DFT results

Hf4Fe5Co2Ni (space group P2) was studied in r2SCAN, where its maximum atomic magnetic moment μ_max equals 2.50 Bohr magnetons, its spontaneous magnetization equals 0.80 T, its Fermi-level spin polarization magnitude equals 41 % and its ferromagnetic stabilization energy relative to the lowest competing magnetic order equals 83 meV per magnetic atom.
Ag7ZrF15 (space group Cm) (gap: HSE06, wavelength: 808, thickness: 500) was studied in r²SCAN with independent particles and HSE06's gap, where its difference in optical absorption threshold between polarizations equals 0.04 eV, its α at λ = 808 nm equals 38.70 per μm, its photovoltaic efficiency limit for an absorber thickness of 500 nm equals 30.4 % and its independent-particle electronic dielectric constant equals 6.44.
Within DD-r²SCANH, BeSc(OH)5 (space group Cc) is found to have a computed band gap Eg of 8.73 eV.
NaScSi2O6 (space group C2/c) was studied in PET-OMAD, quasi-harmonic to first order (on a structure that the potential relaxed and DFT didn't), where its MLIP-predicted CLTE at T = 300 K, averaged over the three axes equals 6.4 ppm/°C, its average linear CTE (300–1000 K, MLIP) equals 7.9 ppm/°C and its average Grüneisen parameter at 300 K from a machine-learning potential equals 0.76.
Within r²SCAN+rVV10, CsC2N3 (space group C2) is found to have a ρ of 3.53 g/cm3 and an atomization energy per atom of 5.36 eV atom⁻¹.
YIrSbO (space group P4/nmm) was studied in r2SCAN, where its formation energy from the elements equals -1.83 eV atom⁻¹.
Within DD-RSH-CAM with spin-orbit coupling, Zn2SiS4 (space group I-42m) is found to have a computed band gap Eg of 4.84 eV.
Ba2NiFeO6 (space group R-3m) was studied in r2SCAN (remark: the magnetic order is undecided), where its maximum atomic magnetic moment μ_max equals 2.34 Bohr magnetons, its spontaneous magnetization equals 0.37 T and its ferromagnetic stabilization energy relative to the lowest competing magnetic order equals 0.0 meV per magnetic atom.
Within vdW-DF-cx, Tl2PbSb2O5 (space group Cm) (no spin) is found to have a formation energy from the elements of -1.06 eV atom⁻¹.
Within HSEsol, BaBeSi2Te6 (space group C2) is found to have a computed band gap Eg of 1.22 eV.
Within r2SCAN, Cs3Co2(ClO4)Cl6 (space group Cmm2) (remark: the magnetic order is undecided) is found to have a maximum atomic magnetic moment μ_max of 2.59 Bohr magnetons, a spontaneous magnetization of 0.17 T and a ferromagnetic stabilization energy relative to the lowest competing magnetic order of 0.0 meV per magnetic atom.
Within r2SCAN, CsCl-type CeAl is found to have a ρ of 5.42 g/cm3, a decomposition energy ΔEd (compound minus competing phases) of 63 meV atom⁻¹, an atomization energy per atom of 4.13 eV atom⁻¹ and a density of states at the Fermi level of 0.23 per eV per atom. Experimentally, CeAl (CeAl type, Cmcm) has a density of 5.43 g/cm³ (from lattice constants).
Ba3Ge4C2 (space group Ibam) was studied in r²SCAN+rVV10, where its net spin moment equals 0.00 μB per atom.
elpasolite K2NaCoF6 was studied in r²SCAN+rVV10, where its V/N equals 13.1 Å³/atom.
Heusler Mn2VAl (space group Fm-3m) was studied in PBE, where its V/N equals 12.3 Å³/atom.
Within r2SCAN, BaSrF4 (space group Pmn21) is found to have a V/N of 16.3 Å³/atom.
Within r2SCAN, Zr9Be8Si4Te3 (space group Cm) is found to have a bulk modulus of 124 GPa.
SnTa2MoS6 (space group P6_322) (species: SnS, start: crystal) was studied in r²SCAN+rVV10, where its energy to give off solid SnS equals 0.29 eV per formula unit of SnS and its first-step weight loss due to SnS release equals 19.6 %.
HfOCl2F (space group P42/mmc) was studied in r2SCAN, where its V/N equals 24.3 Å³/atom.
Na2FeBO4 (space group Pc) was studied in r²SCAN+U, where its net spin moment equals 0.00 μB per atom.
Mg2VMoO6 (space group R3) was studied in r2SCAN, where its net spin moment equals 0.30 μB per atom.
Ti3Cr3Si2B (space group P-62m) was studied in r2SCAN, where its ρ equals 5.25 g/cm3, its decomposition energy ΔEd (compound minus competing phases) equals 33 meV atom⁻¹, its atomization energy per atom equals 5.01 eV atom⁻¹ and its density of states at the Fermi level equals 0.24 per eV per atom.
Within r2SCAN, BaMgSiO4 (space group P6_3) is found to have a rigidity modulus of 34 GPa and an E-modulus of 89 GPa.
Within PBE, Cs2BaBr4 (space group I-42d) is found to have a V/N of 41.2 Å³/atom.